First-principles data

ScCo2C (P6222, hexagonal), -1.2% uniaxial deformation along [1-100] by PBEsol -> cell volume per atom 11.1 Å³/atom
LiFeCrF6 (C2/c, monoclinic) by PBE+U -> cell volume per atom 11.5 Å³/atom
Ti5Ni3 (P4/mmm, tetragonal), biaxial ε_∥ = +2.4%, (001) plane by SevenNet-0 (machine-learned potential) -> cell volume per atom 14.3 Å³/atom
HgZn6Se7 (R3m, rhombohedral) by PET-MAD-S 1.6 (machine-learned potential) -> cell volume per atom 23.6 Å³/atom